Calculated properties

| Formula | System | Theory | Remark | Infrared band strength per cell for out-of-plane polarisation [km/mol] |
|---|---|---|---|---|
| α-cristobalite SiO2(101) with 4.9 single silanols per nm² | band of the O-H stretch of hydrogen-bonded OH bonded to Si (the lower in wavenumber of 2 such; one mode per cell) at the reacting site before the step O-Hf(C5H5)(NMe2)2* → O-HfH(C5H5)(NMe2)* + MeN=CH2 (earlier: HfCp(NMe2)3 binds at O-H and loses NMe2 as HNMe2), 1.6 nm² cell | rev-vdW-DF2 | not checked against measurements | 910 |
| Si(110) surface with all other sites capped by H | band of the umbrella of SiH3 bonded to Si (one mode per cell) at the reacting site before the step SiH3* → SiH* + H2(g) (at two bonded surface atoms (Si-SiH3 and Si-H)), slab model with a cell area of 1.3 nm² | r²SCAN+rVV10 | not checked against measurements; this method's intensities are noisy on Si and Ge, and weak ones by twofold or more | 98 |